First-principles data

4H-SiC in P63mc, O on C's site next to interstitial F, 4H polytype, charge 0, spin 1/2, on the quasi-cubic site of C, about Cs symmetry, nucleus: C with 4 Si at 1.84 to 1.89 Å, 1.84 Å from the atom with the most spin, mean of 2 alike by hybrid DFT (HSE06) → isotropic HFCC for ¹³C 23.2 MHz, dipolar part of the ¹³C hyperfine interaction, (A∥ − A_iso)/2 0.91 MHz, spin density integrated over the atom's Voronoi cell 0.023 electrons, Ns↑ − Ns↓ in the atom's PAW sphere 0.003 electrons, l = 1 component of the spin population in the atom's PAW sphere -0.004 electrons